DFT results

crystal & system & method & length of the newly formed Al-O bond in the product [Å] \\
\hline
hydroxylated monoclinic-phase HfO$_2$ ($\bar{1}$11), OH site density 2.3 per nm² terminal plus 2.3 per nm² bridging & reaction O-AlMeCl* + H2O → O-AlCl(OH)* + CH4 (co-reactant's ligand exchange; following O-H* + AlMe2Cl → O-AlMeCl* + CH4; the grafted Al is bonded to one O and one OH of the surface), surface cell area 1.31 nm² & r2SCAN+rVV10 & 1.69 \\